Computed values

| Compound | Symmetry | Case | Method | Volume per atom [Å³ per atom] |
|---|---|---|---|---|
| Cd2HgS4Zn | P3m1 | P3m1 site ordering, fraction of unlike pairs = 10% | Stillinger-Weber (force field) | 23.5 |
| B2FeNi | Pmn21 | +0.75% uniaxial strain parallel to [100] | CHGNet 0.3.0 (machine-learned potential) | 8.0 |